Calculated properties

- ordered In0.25Al0.75N (P3m1, No. 156), -1.2% [0001] uniaxial strain: PET-OMat-S (machine-learned potential) mean atomic volume 11.8 A^3/atom
- 2H-S2W (P6_3/mmc, No. 194): r²SCAN+rVV10 average electron effective mass 0.54 m0